Calculations on PdSc7Hf16N16 (Fmmm) (no spin) with r²SCAN yield a density of 10.36 g/cc, a cohesive energy per atom of 6.77 eV/atom and an electronic DOS g(E_F) of 0.41 per eV per atom. With r²SCAN, we obtain for Co7Pd24As (Pm-3m) a formation enthalpy of -0.02 eV/atom. Calculations on Zr2Fe3Si (P63/mmc) with r²SCAN yield a lowest antisite pair formation energy of 0.84 eV. Calculations on PdP4F12 (I-43m) with r²SCAN yield a r2SCAN-calculated ε_inf of 2.33. With r2SCAN+rVV10, we obtain for a (1 0 0)-oriented Ba4InI3 surface (Pm-3m) a surface formation energy of 0.37 J m-2. With B3LYP, we obtain for Mg7Zn16AlAs16 (C2/m) a formation enthalpy of -0.39 eV/atom. With r²SCAN, we obtain for a (1 0 0)-oriented Nd11Ir4Tl9 surface (Cmmm) a surface formation energy of 0.91 J m-2. With PBEsol, we obtain for Ir3B2 (Fdd2) a cell volume per atom of 11.7 Å³ per atom.